{"compound": "ordered BBr1.5I1.5", "space_group": "Pm", "system": "at p = 6 GPa", "method": "r2SCAN+D3(BJ)", "atomic volume [Å3/atom]": 25.9}
{"compound": "Ni5Li2Sn", "space_group": "I4/mmm", "method": "SevenNet-0 (machine-learned potential)", "remark": "doubtful: it relaxed to a cell whose proportions differ from the given one's by over 8%", "lowest q = 0 optical phonon frequency ν_opt (minus sign if imaginary) [cm^-1]": 118.1}
{"compound": "NaInAsH", "space_group": "P63mc", "method": "LDA", "atomic volume [Å3/atom]": 20.1}
{"compound": "Y4PtGa3", "space_group": "Imm2", "system": "at p = 0.5 GPa", "method": "HSE", "theoretical band gap [eV]": 0.00}
{"compound": "Sc3GaAl3P7", "space_group": "R3m", "method": "r²SCAN", "theoretical direct band gap [eV]": 1.743}
{"compound": "MoRu12", "space_group": "Im-3", "method": "GGA-PBEsol", "atomic volume [Å3/atom]": 14.0}
{"compound": "Cs3RhF6", "space_group": "C2/m", "method": "PET-MAD-S 1.6 (machine-learned potential)", "E_f [eV per atom]": -2.62}
{"compound": "Ti6Fe5Al", "space_group": "Immm", "system": "at p = 4 GPa", "method": "GGA-PBEsol", "density of states within about 0.4 eV of the Fermi energy [states/eV per atom]": 0.828}
{"compound": "ordered Mg0.25Zn0.75S", "space_group": "P3m1", "method": "r2SCAN+D4", "E_f [eV per atom]": -1.19}
{"compound": "Sn2GeC", "space_group": "I-42d", "method": "BEEF-vdW", "atomic volume [Å3/atom]": 22.7}
{"compound": "orthorhombic CrB", "system": "[001]–[010] shear strain: +4.5%", "method": "r²SCAN", "density of states within about 0.2 eV of the Fermi energy [states/eV per atom]": 0.606, "mean carrier speed at the Fermi energy [10⁵ m/s]": 3.619, "strain energy [meV/atom]": 12.48, "shearing stress [GPa]": 10.76}
{"compound": "Zn7HgSe7Te", "space_group": "P3m1", "system": "[0001] axis strained uniaxially by +2%", "method": "Stillinger-Weber (force field)", "atomic volume [Å3/atom]": 24.4}
{"compound": "C2H4N2S2", "space_group": "P21/c", "method": "r2SCAN+D3(BJ)", "lowest q = 0 optical phonon frequency ν_opt (minus sign if imaginary) [cm^-1]": 50.00}
{"compound": "Ni3ZnO7", "space_group": "R-3", "method": "PET-MAD-S 1.6 (machine-learned potential)", "lowest q = 0 optical phonon frequency ν_opt (minus sign if imaginary) [cm^-1]": 140.2}
{"compound": "ZnO", "space_group": "F-43m", "system": "[110]–[001] shear strain: +1.12%", "method": "LMBJ", "theoretical band gap [eV]": 2.66, "lab value": "unstrained ZnO (zinc blende, F-43m): band gap = 3.27 eV"}
{"compound": "LaYScGaC", "space_group": "Pmmm", "system": "+1.6% biaxial strain in the (001) plane, other dimensions held", "method": "GGA-PBEsol", "theoretical band gap [eV]": 0.00}